Calculated properties

Q: What does LAK on r2SCAN geometries give for an In atom (bonded to 4 O and 1 H; to 6 O without the defect; 2.18 Å from the defect) at an O vacancy with one H 4.0 Å away (charge -1; as H on metal; the missing O was bonded to 4 In; the metals nearest to the vacant site are In at 1.7 Å, In at 1.9 Å, In at 2.0 Å, Zn at 3.7 Å and Ga at 3.8 Å) in amorphous multicomponent oxide with In, Ga and Zn cations in a mole ratio of 4:1:1 (remark: such values missed their lab check, which had only other elements; a learned potential made the glass; metals trap two of the electrons, and in HSE06 such forms are almost never as stable as charge +1)?
A: The quadrupole coupling constant C_Q of ¹¹⁵In is -258 MHz.